DFT results

PBE+D3(BJ) run on Hf2ZrSe3Te3 in Cm, +2% uniaxial strain along [010] finished: maximum distance from Hf to its first-shell neighbors = 2.895 Å, average strain perpendicular to the loading direction = -0.428 %
DFT (PBEsol) run on ordered Zr0.5Hf0.5O2 in P21/c, -1.5% uniaxial strain along [001] finished: maximum distance from Hf to its first-shell neighbors = 2.083 Å, average strain perpendicular to the loading direction = 0.544 %
DFT (PBEsol) run on ferroelectric orthorhombic hafnium dioxide, +2.4% biaxial strain in the (001) plane finished: maximum distance from Hf to its first-shell neighbors = 2.305 Å, relative change in the (001) interplanar spacing = -1.376 %
DFT (PBE) run on Hf3ZrO8 in Amm2, +0.75% biaxial strain in the (001) plane finished: maximum distance from Hf to its first-shell neighbors = 2.073 Å, relative change in the (001) interplanar spacing = -0.292 %
rev-vdW-DF2 run on HfPdSe4 in P2/m, +3% biaxial strain in the (100) plane finished: maximum distance from Hf to its first-shell neighbors = 2.698 Å, relative change in the (100) interplanar spacing = -3.418 %
DFT (PBEsol) run on Hf2Ti5N7 in Immm, -2.4% biaxial strain in the (001) plane finished: maximum distance from Hf to its first-shell neighbors = 2.244 Å, relative change in the (001) interplanar spacing = 1.697 %
DFT (PBE) run on Hf2TiCrN4 in P2/m, -1.5% biaxial strain in the (100) plane finished: maximum distance from Hf to its first-shell neighbors = 2.213 Å, relative change in the (100) interplanar spacing = 1.220 %
DFT (PBE) run on Ba3HfTi2O9 in Cmmm, -1% uniaxial strain along [100] finished: maximum distance from Hf to its first-shell neighbors = 2.099 Å, average strain perpendicular to the loading direction = 0.231 %
DFT (r2SCAN) run on Pb2HfSnO6 in Pmm2, -2% biaxial strain in the (010) plane finished: maximum distance from Hf to its first-shell neighbors = 2.124 Å, relative change in the (010) interplanar spacing = 1.518 %
DFT (PBE) run on HfTiO4 in Pmn21, at 5 GPa finished: maximum distance from Hf to its first-shell neighbors = 2.092 Å, ΔV/V = -2.260 %